At the HSE level, the (110) face of zinc-blende ZnPo (t<sub>film</sub> = 11.1 Å) shows a theoretical lowest direct bandgap of 1.354 eV.

According to PET-OMat-S (machine-learned potential), Ba<sub>2</sub>Fe<sub>3</sub>CuGa<sub>10</sub> in Cm has a formation energy of -0.20 eV per atom.

At the rMS-RPBEl level, Mg<sub>2</sub>La<sub>8</sub>In in C2/m (remark: doubtful: it includes the strain energy of another functional's geometry) shows a formation energy of -0.14 eV per atom.

At the GGA-PBEsol level, neutral zirconium on the rhodium site (Zr<sub>Rh</sub>) in Zr<sub>2</sub>MoRh in P4/mmm (relative to the pure elements, supercell of 32 atoms) shows a formation enthalpy of 1.98 eV.